DFT results

- amorphous mixed oxide of indium, gallium and zinc in the atomic proportions 1:1:4, Zn atom (bonded to 4 O; 3.08 Å from the defect) at an O vacancy holding two H (charge 0; as two H on metals; the missing O was bonded to 4 Zn; nearest metals Zn at 1.9 Å, Zn at 2.0 Å, Zn at 2.1 Å, Zn at 2.1 Å and Zn at 3.7 Å): DFT (r2SCAN) (remark: not checked against measurements; a learned potential made the glass; includes a lasting rearrangement of the glass; with the core hole its sign may differ) Zn 1s binding energy shift without final-state effects, relative to the Zn average in the defect-free film -0.08 eV, initial-state contribution to the Zn 1s binding energy shift, referenced to the same atom with no defect present 0.03 eV
- bare Ru(0001), reaction Hf(NMe2)4 → Hf(NMe2)3* + NMe2* (Hf(NMe2)4 = tetrakis(dimethylamido)hafnium) at a full inhibitor layer of CF3COOH (bound by CF3COOH → C2O2F3* + ½ H2; 6.3 per nm²), 1.57 nm² cell: optB88-vdW//r2SCAN+rVV10 (remark: not checked against measurements; from a constrained structure, not a true saddle; its electronic state is in doubt; the inhibitors move aside, over an unknown barrier) transition-state energy referenced to the reactants at infinite separation 5.23 eV, increase in TS energy caused by the inhibitor, relative to the uninhibited surface, each at its best site 7.79 eV
- the gas-phase dissociative ionization e⁻ + TaF3Cl2 → TaF2Cl2⁺ + F + 2 e⁻: CCSD(T)//ωB97X-D3(BJ) (remark: not checked against measurements) thermodynamic threshold energy at 0 K 13.10 eV
- Cr adatom on free-standing monolayer 2H-WSe2: r2SCAN+rVV10 (remark: not checked against measurements) E^f[D^0] with bcc Cr as the Cr reservoir 2.86 eV
- amorphous InGaZnO4 generated with a cooling rate of 270 K/ps, O atom (bonded to 2 In and 1 Ga at 1.82 to 2.21 Å), pristine structure from quench run 7: LAK on r2SCAN geometries (remark: such values missed their lab check; a learned potential made the glass) C_Q(¹⁷O) 3.56 MHz
- peroxide defect formed by hole self-trapping (charge state +2) in amorphous In-Ga-Zn-O (In:Ga:Zn = 1:3:6), avg. of sites at the VB top, E_F at the CB bottom, vs. perfect film: DFT (r2SCAN) (remark: a learned potential made the glass; not checked against measurements, and a related check on crystals missed) formation energy at charge +2 3.49 eV
- gaseous GaHI2, name: hydridodiiodogallium: ωB97X-D3(BJ) r(Ga-H) 1.549 angstrom, r(Ga-I) (center to ligand) 2.450 angstrom, angle subtended at Ga by H and I 122 degrees, angle I-Ga-I 116 degrees
- the fifth transition state in the aqueous oxidation of the Si-P bond of SiH2(OH)-PH2 (a cluster model of phosphorus-doped silicon) by peracetic acid, 3 further explicit waters, etchant at 1 mol/L, multistep oxidation; at this point: Si-P breaks and 2 H transfers: ωB97M-V/SMD//B3LYP-D4 Si–P(leaving group) Wiberg bond index 0.59, IAO partial charge of the central Si 1.12 e, IAO charge q(P) of the leaving atom 0.84 e
- amorphous Ga2O3, O atom (neighbours Ga at 1.86 Å (which has 4 O), Ga at 1.87 Å (3 O), Ga at 1.91 Å (4 O); 3.36 Å from the defect) at an O vacancy holding one H (charge 0; as H on metal; the missing O was bonded to 3 Ga; nearest metals Ga at 1.7 Å, Ga at 2.0 Å, Ga at 2.2 Å, Ga at 3.0 Å and Ga at 3.4 Å): LAK on r2SCAN geometries (remark: a learned potential made the glass; this form is never the stable one in HSE06) s contribution to the local spin moment in the PAW sphere 0.008 electrons, atomic p spin population (PAW sphere) 0.063 electrons
- Ta(N(CH3)2)N adsorbed on N-terminated ε-TaN(10-11): optB88-vdW//rev-vdW-DF2 (remark: the same calculation in rev-vdW-DF2 missed its lab check) E_form using solid Ta and CH4, NH3 and H2 gases as references -0.76 eV
- dissociation of aqueous [Bi(OH)(H2O)5]²⁺ into [Bi(OH)2(H2O)4]⁺ and H⁺: r2SCAN-D4/SMD//B3LYP-D4 with no outer waters and a literature proton hydration energy (remark: the same calculation in ωB97M-V/SMD missed its lab check; the method's mean absolute error on like measurements is 4.0 log units) −log K_a at 25 °C 2.0
- tantalum carbide in Fm-3m, point defect Mn_Ta, rich conditions defined by equilibrium with the elemental solids or by vacancy formation energies falling to zero, other intermetallic or compound phases disregarded: DFT (r2SCAN) (remark: not checked against measurements) Mn impurity formation energy in the Ta-rich limit, referenced to bulk Mn 1.03 eV, Mn impurity formation energy in the C-rich limit, referenced to bulk Mn 0.40 eV
- low quartz (silica), point defect Na_i, M_tot = 0 μ_B at q = +1, M_tot = 1 μ_B at q = 0: DFT (r2SCAN) (remark: one charge is never the lowest (negative U); one vibration describes it poorly; such barriers missed their lab check, and real ones can be far lower) height of the crossing point above the initial-state minimum in the configuration coordinate diagram, hole capture at q = 0 1.93 eV
- oxygen interstitial (O_i) in amorphous In-Ga oxide with In:Ga = 1:2, peroxo site, q = 0 geometry: d(O–Ga) = 1.95 Å, d(O–In) = 2.18 Å, d(O′–In) = 2.14 and 2.15 Å, E_F = E_C, vs. ½O2: hybrid DFT (HSE06) (remark: a learned potential made the glass; not checked against measurements, and a related check on crystals missed; one site in one model; includes a lasting rearrangement of the glass) formation energy at charge -2 -1.31 eV
- non-crystalline SiC hydrogenated to 42 at.% H (cell formula Si40C44H60), reaction Si-H + NH3 → Si-NH2 + H2 of one molecule with one Si-H bond, at one 1.5 Å Si–H bond selected for a low product energy, attacked Si coordinated by 1 H and 3 C, leaving H by 1 Si: transition-state theory on r2SCAN+rVV10 (remark: not checked against measurements; the glass is a bond-switching model; other bonds change too; may be several orders of magnitude too high; no tunnelling or back reaction) log10(r/s⁻¹) for the per-bond rate r at 25 °C and an equilibrium gas pressure of 1 bar -23.6
- gaseous isopropoxodimethylindium (InMe2(OiPr)), C atom (bonded to H, O and 2 C), isolated molecule: r2SCAN+rVV10 length of the C–H bond 1.11 angstrom, length of the C–O bond 1.41 angstrom, bond length d(C-C) 1.52 angstrom
- diffusion of the Co self-interstitial along the Σ11 (113)[1-10] symmetric tilt grain boundary in fluorite CoSi2: DFT (r2SCAN) (remark: not checked against measurements; a path might leave an antisite behind; may depend on the cell's width) E_m along [33-2] 2.96 eV, lowest-direction migration energy relative to bulk -0.54 eV, migration barrier in the easiest direction minus the bulk's, plus the segregation energy -0.32 eV
- Al(CH3)2F on the Al/Co-terminated (110) surface of CoAl: detailed balance with unit sticking on optB88-vdW//rev-vdW-DF2 (remark: the same calculation in rev-vdW-DF2 missed its lab check on binding energies; some starts fell apart, so it may be short-lived) log10(k_des/s⁻¹) at 200 °C 3.8, log10(k_des/s⁻¹) at 300 °C 6.1, log10(k_des/s⁻¹) at 400 °C 7.8
- atomic N on the Si-terminated C54-TiSi2(111) surface, axes a < b < c, 1.5 N atoms/nm², most stable site: r2SCAN+rVV10 on rescaled rev-vdW-DF2 geometries (remark: the same calculation in rev-vdW-DF2 missed its lab check on pure metals; the clean surface is partly reconstructed) N adsorbate formation energy relative to NH3(g) less 3/2 H2(g) (negative means exothermic) -0.34 eV
- Pd-Al compound Pd2Al3 in P-3m1, randomly distributed Al vacancies, defect-to-lattice-site ratio 6.0:100, corresponding to 10% of the aluminum positions: DFT (PBEsol) mass density 6.13 g cm⁻³, (V − V_perfect)/V_perfect at equal number of lattice sites (uncertainty ≥ 0.5 pp) -2.0 %
- Pt substituted at the Ti position in non-crystalline Ti42C17N41, site average: RPBE on r2SCAN geometries (remark: not checked against measurements; a learned potential made the glass; some hops differ from the host atom's; some hops don't start from their lowest state; sites were chosen for an easy hop of the host's atom) binding energy of the solute–V_Ti pair at neighbouring sites (positive = bound) -0.05 eV, E_a(vacancy hop) − E_a(Ti self-hop), from barrier difference minus vacancy binding -0.45 eV
- the gas-phase oxidative addition Rh(acac)(cod) + HCl → RhH(acac)(cod)Cl, acac: acetylacetonate, cod: 1,5-cyclooctadiene: ωB97X-D3(BJ) (remark: a species has a lower, rearranged form) entropy change of the reaction at 298 K and 1 bar -149.1 J/(mol K), vibrational zero-point term in Δ_rH 13.5 kJ/mol
- amorphous HfO2 with 6.7 OH per 100 Å² of surface, reaction O-H* + MoCl5 → O-MoCl4* + HCl at a full inhibitor layer of ethanol (bound by EtOH + OH* → C2H5O* + H2O; 5.9 per nm²), less one molecule per cell,, A = 1.19 nm², P = 10 Pa: transition-state theory on HSE06-D3(BJ)//r2SCAN+rVV10 (remark: not checked against measurements; from a constrained structure, not a true saddle; its electronic state is in doubt; one patch of a glass that a learned potential made; with estimated vibrations) Arrhenius activation energy E_a with the adsorbed state as initial state, T = 400 °C 0.11 eV, log10 of the forward rate constant from the adsorbed state (s⁻¹) at 400 °C 9.9
- clean RuAl(110), C atom (bonded to 3 F, and to Ru of the surface) of intact adsorbed CF3, adsorption density 1.00 nm⁻²: PBEsol ΔSCF on r2SCAN+rVV10 geometries (remark: its lab check passed, but had no case like this; at best metastable, as a reacted form is lower) binding energy E_b of the carbon 1s level with respect to the Fermi energy after calibration to one experimental line 289.25 eV